| Compound | System | Functional | Remark | Energy at the top of the reaction barrier, taking the isolated uncharged passivated site plus HF in vacuum as zero [eV] |
|---|---|---|---|---|
| a Ga dangling bond (backed by three N) near the interface of SiO2 on the polar faces of Al0.25Ga0.75N | 0.6 Å into the Al0.25Ga0.75N from interface 1, the metal face, (0001), of Al0.25Ga0.75N against SiO2, total charge 0, reaction: among the atoms of Ga-H + HF, a step that breaks Ga-H and F-H and forms Al-F and H-H | HISS | one path at one site in one model; a more direct path may be much lower; an end point may not be fully relaxed; not checked against measurements | -0.54 |